First-principles data

HISS run on alpha-copper gallium oxide, Nb_Ga defect, 25% Nb-doped finished: total spin moment per cell = 2 μ_B
BEEF-vdW run on tetragonal MnAu₄Ag(101) surface (P4/mmm, #123), 12.5 Å thin film (remark: not the ground state; doubtful) finished: spin polarization P close to the Fermi level = -18.40 %
HISS run on Ga3N2As (P3m1), neutral As vacancy (site 1 of 2), 36-atom cell finished: near-Fermi-level density of states (DOS, window half-width ≈ 0.4 eV) = 0.037 states/eV per atom
DFT-r2SCAN run on tetragonal TiGeO₄(100) surface (I-4m2, #119), 7.4 Å thin film finished: calculated smallest valence-to-conduction band gap at the same k-point = 3.558 eV
DFT-PBEsol run on orthorhombic Ca₂AgSi₃ (Fmmm, #69), Pt_Ag defect, 1 out of 4 finished: near-Fermi-level density of states (DOS, window half-width ≈ 0.4 eV) = 0.265 states/eV per atom
PBEsol+DMFT run on cubic Co₇Cu (Fm-3m, #225), Au_Cu defect, 1 out of 4 finished: long-time d-shell moment in the paramagnet (maximum over sites) = 0.852 μ_B, maximum instantaneous local moment of a d shell = 1.625 μ_B
DFT-HSE06 run on KAu3Sn3 (Pmmn), (100) surface, 9.3 Å film finished: vacuum work function = 3.84 eV
DFT-PBEsol run on Hf2Se3 (P21/m), (010) surface, 3.7 Å film finished: near-Fermi-level density of states (DOS, window half-width ≈ 0.2 eV) = 0.593 states/eV per atom
DFT-PBEsol run on monoclinic CdHg₂SeTe₂ (C2, #5), In_Hg defect (next to 2 Se and 2 Te), 1 out of 10 finished: a = 6.412 angstrom, unit-cell edge length b = 19.05 angstrom, cell length c = 4.490 angstrom, average bond length at the dopant site (4 nearest neighbors) = 2.756 angstrom, volume change per atom = 0.673 %
DFT-PBEsol run on tetragonal beryllium diphosphide(001) surface (P4₁2₁2, #92), 12.7 Å thin film finished: E_vac − E_VBM = 5.43 eV
DFT-HSE06 run on Cu3Au-type TiPt₃, Mo_Ti defect, 1 out of 8 finished: substitution energy E_sub = 3.39 eV
DFT-PBEsol run on cubic CaMgScIn (F-43m, #216), Y_Sc defect, 1 out of 8 finished: near-Fermi-level density of states (DOS, window half-width ≈ 0.4 eV) = 0.677 states/eV per atom
DFT-r2SCAN run on tetragonal Ba₂In₄GeSn₃ (P-4m2, #115), In_Sn× defect (5-fold site), 30-atom supercell finished: near-Fermi-level density of states (DOS, window half-width ≈ 0.4 eV) = 0.316 states/eV per atom
DFT-r2SCAN run on tetragonal BaMgO₂(100) surface (P4/nmm, #129), 9.8 Å thin film finished: E_vac − E_VBM = 4.16 eV
SCAN+rVV10 run on monoclinic AgAuTe (C2/m, #12) (remark: doubtful: it includes the strain energy of another functional's geometry) finished: formation enthalpy = -0.09 eV atom⁻¹
DFT-HSE06 run on FePd2Au (P4/mmm) (remark: doubtful: the run may have ended in a false, metastable or unconverged electronic or spin state) finished: maximum local spin moment = 3.524 μ_B